We ran ωB97M-V//ωB97X-D3(BJ) on the gas-phase dissociative ionization e⁻ + Ru(allyl)I(CO)3 → RuI(CO)3 + allyl⁺ + 2 e⁻ (remark: not checked against measurements) and found that its thermochemical threshold Eth(0 K) is 10.52 eV.
When the gas-phase dissociative ionization e⁻ + Mo(O)Et → MoO + C2H5⁺ + 2 e⁻ is calculated with CCSD(T)//ωB97X-D3(BJ) (remark: not checked against measurements; some of this molecule's thresholds have a large triples correction), the thermochemical threshold Eth(0 K) is 10.83 eV.
When the gas-phase dissociative electron attachment e⁻ + HfCl2I → HfCl2⁻ + I is calculated with PBE0-D3(BJ)//ωB97X-D3(BJ) (remark: not checked against measurements; includes a large, rough spin-orbit shift), the thermochemical threshold Eth(0 K) is 2.48 eV.
When the gas-phase dissociative ionization e⁻ + AlH2(OMe) → AlH(OMe) + H⁺ + 2 e⁻ is calculated with r²SCAN-D4//ωB97X-D3(BJ) (remark: not checked against measurements), the thermochemical threshold Eth(0 K) is 17.00 eV.
When the gas-phase dissociative ionization e⁻ + MoO2F2 → MoOF2⁺ + O + 2 e⁻ is calculated with r²SCAN-D4//ωB97X-D3(BJ) (remark: not checked against measurements), the thermochemical threshold Eth(0 K) is 16.01 eV.
When dissociative electron attachment to gas-phase SiI2 yielding I⁻ and SiI is calculated with ωB97M-V//ωB97X-D3(BJ) (remark: not checked against measurements), the thermochemical threshold Eth(0 K) is -0.11 eV.
We ran B2GP-PLYP-D3(BJ)//ωB97X-D3(BJ) on the gas-phase dissociative ionization e⁻ + ReO(NMe2) → Re(NMe2) + O⁺ + 2 e⁻ (remark: not checked against measurements) and found that its thermochemical threshold Eth(0 K) is 20.78 eV.
When the gas-phase ion-pair formation e⁻ + GaMe2(dmp) → GaMe(dmp)⁺ + CH3⁻ + e⁻ (dmp: 3-dimethylaminopropyl) is calculated with B2GP-PLYP-D3(BJ)//ωB97X-D3(BJ) (remark: not checked against measurements), the thermochemical threshold Eth(0 K) is 7.98 eV.
When the reaction Ti(GeH3)Cl3(g) + e⁻ → TiCl3⁻(g) + GeH3⁺(g) + e⁻ is calculated with B2GP-PLYP-D3(BJ)//ωB97X-D3(BJ) (remark: not checked against measurements), the thermochemical threshold Eth(0 K) is 7.78 eV.
When the gas-phase dissociative electron attachment e⁻ + VCl3(NMe2) → VCl3 + NMe2⁻ is calculated with PBE0-D3(BJ)//ωB97X-D3(BJ) (remark: not checked against measurements), the thermochemical threshold Eth(0 K) is 2.27 eV.
When the EI fragmentation C3F6 + e⁻ → [CF3]⁺ + C2F3 + 2e⁻ (gas phase) (parent molecule: hexafluoropropene) is calculated with ωB97M-V//ωB97X-D3(BJ), the thermochemical threshold Eth(0 K) is 13.69 eV.
When the gas-phase dissociative ionization e⁻ + SiH3Ph → SiH2Ph⁺ + H + 2 e⁻ is calculated with CCSD(T)//ωB97X-D3(BJ) (remark: not checked against measurements), the thermochemical threshold Eth(0 K) is 10.64 eV.
When the gas-phase dissociative electron attachment e⁻ + PhEt → C8H9⁻ (SMILES C[CH]c1ccccc1) + H (parent molecule: ethylbenzene) is calculated with PBE0-D3(BJ)//ωB97X-D3(BJ) (remark: not checked against measurements), the thermochemical threshold Eth(0 K) is 2.82 eV.
We ran r²SCAN-D4//ωB97X-D3(BJ) on the gas-phase dissociative ionization e⁻ + MnCl → Mn⁺ + Cl + 2 e⁻ (remark: not checked against measurements) and found that its thermochemical threshold Eth(0 K) is 11.05 eV.
We ran PBE0-D3(BJ)//ωB97X-D3(BJ) on the gas-phase dissociative ionization e⁻ + TiCl4(PMe3) → TiCl4⁺ + PMe3 + 2 e⁻ (remark: not checked against measurements) and found that its thermochemical threshold Eth(0 K) is 12.10 eV.
When the gas-phase ion-pair formation e⁻ + YH(vinyl)2 → YH(vinyl)⁺ + C2H3⁻ + e⁻ is calculated with B2GP-PLYP-D3(BJ)//ωB97X-D3(BJ) (remark: not checked against measurements), the thermochemical threshold Eth(0 K) is 8.66 eV.
When the dipolar dissociation (DD) channel e⁻ + CCl2BrI → Br⁻ + [CCl2I]⁺ + e⁻ (gas phase) is calculated with PBE0-D3(BJ)//ωB97X-D3(BJ) (remark: not checked against measurements), the thermochemical threshold Eth(0 K) is 6.69 eV.
We ran PBE0-D3(BJ)//ωB97X-D3(BJ) on the reaction SiFCl2Br(g) + e⁻ → SiFCl2⁺(g) + Br(g) + 2e⁻ (remark: not checked against measurements) and found that its thermochemical threshold Eth(0 K) is 12.21 eV.
We ran CCSD(T)//ωB97X-D3(BJ) on the gas-phase ion-pair formation e⁻ + ReMe → Re⁺ + CH3⁻ + e⁻ (remark: not checked against measurements) and found that its thermochemical threshold Eth(0 K) is 9.58 eV.
We ran ωB97M-V//ωB97X-D3(BJ) on the gas-phase dissociative electron attachment e⁻ + SnMe2(CF3) → SnMe2⁻ + CF3 (remark: not checked against measurements) and found that its thermochemical threshold Eth(0 K) is 1.07 eV.
When the reaction GeHF3(g) + e⁻ → GeF3⁺(g) + H(g) + 2e⁻ is calculated with r²SCAN-D4//ωB97X-D3(BJ) (remark: not checked against measurements), the thermochemical threshold Eth(0 K) is 13.66 eV.
We ran PBE0-D3(BJ)//ωB97X-D3(BJ) on the gas-phase dissociative electron attachment e⁻ + ZnCl(dmp) → Zn(dmp)⁻ (rearranged) + Cl (dmp: 3-dimethylaminopropyl) (remark: not checked against measurements) and found that its thermochemical threshold Eth(0 K) is 4.38 eV.
We ran B2GP-PLYP-D3(BJ)//ωB97X-D3(BJ) on the gas-phase dissociative electron attachment e⁻ + PH2(OEt) → PH2⁻ + OEt (remark: not checked against measurements; a structure keeps a stray imaginary mode) and found that its thermochemical threshold Eth(0 K) is 2.23 eV.
We ran CCSD(T)//ωB97X-D3(BJ) on the dipolar dissociation (DD) channel e⁻ + CHF2CN → F⁻ + [CHFCN]⁺ + e⁻ (gas phase) (parent molecule: difluoroacetonitrile) (remark: not checked against measurements) and found that its thermochemical threshold Eth(0 K) is 11.05 eV.